B3LYP-D4/C-PCM gives the second transition state in the aqueous oxidation of the Ge-Ge bond of GeH(GeH3)F-GeH3 (a cluster model of germanium) by HO2⁻ (3 further explicit waters, etchant at 1 mol/L, multistep oxidation; at this point: Ge-O forms, Ge-Ge breaks and O-O breaks) a germanium–germanium separation along the bond to the leaving group of 2.615 Å and a modulus of the imaginary frequency ω_i of 478 cm^-1.
B3LYP-D4/C-PCM gives the third transition state in the aqueous cleavage of the Ge-Ge bond of Ge(SiH3)2(OH)-GeH3 (a cluster model of SiGe) by HF2⁻ (3 further explicit waters, etchant at 1 mol/L, direct path with no adduct; at this point: H transfer) a germanium–germanium separation along the bond to the leaving group of 5.008 Å and a modulus of the imaginary frequency ω_i of 857 cm^-1.
B3LYP-D4/C-PCM gives the second transition state in the aqueous cleavage of the Ge-Ge bond of GeH(GeH3)F-GeH3 (a cluster model of germanium) by water (3 further explicit waters, in pure water, associative path; at this point: Ge-Ge breaks and H transfer) a germanium–germanium separation along the bond to the leaving group of 3.365 Å and a modulus of the imaginary frequency ω_i of 323 cm^-1.
B3LYP-D4/C-PCM predicts that the first transition state in the aqueous oxidation of the Ge-Ge bond of GeH2(OH)-GeH3 (a cluster model of germanium) by H2O2 (3 further explicit waters, etchant at 1 mol/L, multistep oxidation; at this point: Ge-O forms and 2 H transfers) has a germanium–germanium separation along the bond to the leaving group of 2.445 Å, a modulus of the imaginary frequency ω_i of 278 cm^-1, an incipient Ge–O bond length of 2.139 Å and a ∠(forming bond, bond to LG) of 92 deg.
B3LYP-D4/C-PCM gives the second transition state in the aqueous oxidation of the Ge-Ge bond of GeHF2-GeH3 (a cluster model of germanium) by HO2⁻ (3 further explicit waters, etchant at 1 mol/L, multistep oxidation; at this point: Ge-O forms, Ge-Ge breaks, O-O breaks and H transfer) a germanium–germanium separation along the bond to the leaving group of 2.599 Å and a modulus of the imaginary frequency ω_i of 504 cm^-1.
B3LYP-D4/C-PCM gives the second intermediate in the aqueous oxidation of the Ge-Ge bond of GeF3-GeH3 (a cluster model of germanium) by HO2⁻ (3 further explicit waters, etchant at 1 mol/L, multistep oxidation; at this point: adduct) a germanium–germanium separation along the bond to the leaving group of 2.461 Å.
B3LYP-D4/C-PCM predicts that the second intermediate in the aqueous cleavage of the Ge-Ge bond of Ge(GeH3)(SiH3)(OH)-GeH3 (a cluster model of SiGe) by HF2⁻ (3 further explicit waters, etchant at 1 mol/L, direct path with no adduct; at this point: with the bond broken and a new group on the center) has a germanium–germanium separation along the bond to the leaving group of 4.381 Å.
B3LYP-D4/C-PCM gives the second transition state in the aqueous cleavage of the Ge-Ge bond of Ge(GeH3)(OH)2-GeH3 (a cluster model of germanium) by OH⁻ with N(CH3)4⁺ (3 further explicit waters, etchant at 1 mol/L, its parts already together, associative path; at this point: Ge-Ge breaks) a germanium–germanium separation along the bond to the leaving group of 3.333 Å and a modulus of the imaginary frequency ω_i of 36 cm^-1.
B3LYP-D4/C-PCM gives the second transition state in the aqueous oxidation of the Ge-Ge bond of GeH(GeH3)F-GeH3 (a cluster model of germanium) by peracetic acid (3 further explicit waters, etchant at 1 mol/L, multistep oxidation; at this point: Ge-O forms, Ge-Ge breaks and O-O breaks) a germanium–germanium separation along the bond to the leaving group of 2.586 Å and a modulus of the imaginary frequency ω_i of 466 cm^-1.
B3LYP-D4/C-PCM gives the first transition state in the aqueous oxidation of the Ge-Ge bond of GeH(OH)2-GeH3 (a cluster model of germanium) by HO2⁻ (3 further explicit waters, etchant at 1 mol/L, multistep oxidation; at this point: Ge-O forms) a germanium–germanium separation along the bond to the leaving group of 2.433 Å, a modulus of the imaginary frequency ω_i of 49 cm^-1, an incipient Ge–O bond length of 2.613 Å and a ∠(forming bond, bond to LG) of 83 deg.
B3LYP-D4/C-PCM predicts that the third transition state in the aqueous cleavage of the Ge-Ge bond of Ge(GeH3)(OH)2-GeH3 (a cluster model of germanium) by NH2O⁻ (3 further explicit waters, etchant at 1 mol/L, associative path; at this point: H transfer) has a germanium–germanium separation along the bond to the leaving group of 4.114 Å and a modulus of the imaginary frequency ω_i of 1384 cm^-1.
B3LYP-D4/C-PCM predicts that the intermediate in the aqueous cleavage of the Ge-Ge bond of GeH2(GeH3)-GeH3 (a cluster model of germanium) by H3PO4 (3 further explicit waters, etchant at 1 mol/L, direct path with no adduct; at this point: with the bond broken and a new group on the center) has a germanium–germanium separation along the bond to the leaving group of 7.054 Å, an interatomic distance between Ge and O in the new bond of 1.881 Å and a ∠(new ligand–central atom–leaving group) of 43 deg.